Simulation summary

Hf3Ni2Cu intermetallic in P4/mmm, No. 123 was studied in DFT (PBEsol), where its min. optical phonon freq. at Γ (imag. as negative) equals 57.56 1/cm.
Within PET-OMAD-S (machine-learned potential), TaVCu6Zn4 intermetallic in I4/mmm, No. 139 (+2.4% shear strain between [110] and [001]) is found to have a min. optical phonon freq. at Γ (imag. as negative) of 85.30 1/cm.
Within DFT (PBEsol), the vanadium gallium oxide V3GaO6 in R3, No. 146 is found to have a min. optical phonon freq. at Γ (imag. as negative) of 168.2 1/cm.
Within r2SCAN meta-GGA, HgIn4Sb4S in R3m is found to have a min. optical phonon freq. at Γ (imag. as negative) of 10.83 1/cm.
TaNb3SbN3 in Cm was studied in PET-OMAD-S (machine-learned potential), where its min. optical phonon freq. at Γ (imag. as negative) equals 83.49 1/cm.
Within HSE06 hybrid DFT, Sn5C3Ge2 in I-4m2, No. 119 is found to have a min. optical phonon freq. at Γ (imag. as negative) of 41.60 1/cm.
Nb5Ni intermetallic in Cmmm, No. 65 (+2% biaxial strain in the (001) plane, other dimensions held) was studied in DFT (PBEsol), where its min. optical phonon freq. at Γ (imag. as negative) equals 90.71 1/cm.
Within r2SCAN meta-GGA, the francium potassium thallium chloride Fr2KTl3Cl6 in Amm2, No. 38 is found to have a min. optical phonon freq. at Γ (imag. as negative) of -35.81 1/cm, a direction-averaged optical dielectric constant of 3.016 and an orientationally averaged refractive index in the long-wavelength limit of 1.737.
Within DFT (PBEsol), the niobium tantalum molybdenum boride NbTa2MoB4 in Amm2, No. 38 is found to have a min. optical phonon freq. at Γ (imag. as negative) of 164.2 1/cm, an EPC constant λ of 0.352 and an electronic mean free path ℓ at 300 K of 9.281 nm.
Within PET-OMat-S (machine-learned potential), the silver vanadium telluride Ag3VTe4 in P-43m, No. 215 (+1% biaxial strain in the (110) plane) is found to have a min. optical phonon freq. at Γ (imag. as negative) of 34.58 1/cm.
GaAl2As2Bi in Cm, No. 8 was studied in PET-OMat-S (machine-learned potential), where its min. optical phonon freq. at Γ (imag. as negative) equals 56.78 1/cm, its mean phonon thermal conductivity κ_ph at a temperature of 300 K equals 12.96 W/mK and its direction-averaged lattice contribution to the thermal conductivity at 300 K with every element isotopically pure equals 13.03 W/mK.
Within HSE06 hybrid DFT, CaCu4Bi2 intermetallic in R-3m, No. 166 is found to have a min. optical phonon freq. at Γ (imag. as negative) of 12.70 1/cm.